[r2SCAN+rVV10] Ti3PtP2 (Pnma): density = 7.32 g/cm³, energy above competing phases = 206 meV/atom, cohesive energy = 5.69 eV/atom, states at Fermi level = 0.59 per eV per atom
[r2SCAN+rVV10] Nb2SiO7 (F222): density = 3.78 g/cm³, energy above competing phases = 97 meV/atom, cohesive energy = 6.70 eV/atom
[r2SCAN] EuNb2V2 (P-3m1): density = 6.45 g/cm³, energy above competing phases = 140 meV/atom, cohesive energy = 4.78 eV/atom, states at Fermi level = 1.16 per eV per atom
[r2SCAN+rVV10] NiBBi (P4/nmm): density = 9.72 g/cm³, energy above competing phases = 338 meV/atom, cohesive energy = 4.42 eV/atom, states at Fermi level = 0.26 per eV per atom
[r2SCAN+rVV10] ordered AgTe0.5S1.5 (Cc): density = 5.39 g/cm³, energy above competing phases = -5 meV/atom, cohesive energy = 3.10 eV/atom
[r2SCAN] Th2Mn3Co (P63/mmc): density = 10.09 g/cm³, energy above competing phases = 85 meV/atom, cohesive energy = 4.42 eV/atom, states at Fermi level = 0.69 per eV per atom
[r2SCAN] Ti4Fe2Pd3Sn4 (P42/nmc): density = 7.70 g/cm³, energy above competing phases = 18 meV/atom, cohesive energy = 4.59 eV/atom, states at Fermi level = 0.22 per eV per atom
[r2SCAN] strontium hexafluorotitanate (P42/mcm): density = 3.70 g/cm³, energy above competing phases = -72 meV/atom, cohesive energy = 5.39 eV/atom
[r2SCAN+U] SrFeSi2O6 (C2/c): density = 4.14 g/cm³, energy above competing phases = -2 meV/atom
[r2SCAN+U] La9Ni5O19 (Fmm2): density = 6.51 g/cm³, energy above competing phases = 66 meV/atom
[r2SCAN] MnNi3 (I4/mmm): density = 8.56 g/cm³, energy above competing phases = 70 meV/atom, cohesive energy = 4.41 eV/atom, states at Fermi level = 0.89 per eV per atom
[r2SCAN+rVV10] RuRhInSb4 (P-1): density = 8.18 g/cm³, energy above competing phases = 60 meV/atom, cohesive energy = 4.07 eV/atom
[HSE06] K4MnFe3O8 (P-4): density = 3.39 g/cm³, energy above competing phases = 35 meV/atom
[r2SCAN] SrYSnSb3 (P-3m1): density = 5.64 g/cm³, energy above competing phases = 29 meV/atom
[r2SCAN+rVV10] LaTiSbS6 (Cmc21): density = 4.15 g/cm³, energy above competing phases = 130 meV/atom, cohesive energy = 4.57 eV/atom
[r2SCAN] IrP2O5 (P-1): density = 5.27 g/cm³, energy above competing phases = 131 meV/atom, cohesive energy = 5.24 eV/atom
[r2SCAN] Fe2Rh3Si (P-3m1): density = 9.56 g/cm³, energy above competing phases = 35 meV/atom, cohesive energy = 5.51 eV/atom, states at Fermi level = 0.42 per eV per atom
[r2SCAN] ScMgMn2Ge2 (P4mm): density = 5.18 g/cm³, cohesive energy = 3.80 eV/atom, states at Fermi level = 0.305 per eV per atom
[r2SCAN+rVV10] Ni2Au2Se5 (Pm): density = 8.91 g/cm³, energy above competing phases = 141 meV/atom, cohesive energy = 3.55 eV/atom, states at Fermi level = 0.29 per eV per atom
[r2SCAN] RbCr3O8 (P-3): density = 3.39 g/cm³, energy above competing phases = 7 meV/atom, cohesive energy = 4.89 eV/atom
[r2SCAN] Ga2SiN3 (P-3m1): density = 5.00 g/cm³, energy above competing phases = 164 meV/atom, cohesive energy = 4.82 eV/atom
[r2SCAN] CaC2-type barium carbide: density = 3.86 g/cm³, cohesive energy = 5.84 eV/atom; vs measured: density = 3.9 g/cm³ (X-ray density)
[r2SCAN+U] Sr2NiRhO6 (Fm-3m): density = 5.98 g/cm³, energy above competing phases = 6 meV/atom
[r2SCAN] Sc6Ir2B (Immm): density = 6.52 g/cm³, energy above competing phases = 209 meV/atom, cohesive energy = 5.52 eV/atom, states at Fermi level = 0.63 per eV per atom